Calculated properties

Formula & Case & Method & Remark & E_ads of the molecule (negative = bound) [eV] \\
\hline
bare Cu(111) & bis(diethylamino)silane adsorbed on a full inhibitor layer of butanethiol (bound by BuSH → C4H9S* + ½ H2; 6.1 per nm²), less one molecule per cell,, 1.48 nm² cell & rev-vdW-DF2//r2SCAN+rVV10 & not checked against measurements & -0.57 \\
clean Ru(0001) & bis(ethylcyclopentadienyl)ruthenium adsorbed on a full inhibitor layer of p-toluidine (bound by toluidine → C7H8N* + ½ H2; 1.9 per nm²), less one molecule per cell,, 1.57 nm² periodic slab model & optB88-vdW//r2SCAN+rVV10 & not checked against measurements & -1.93 \\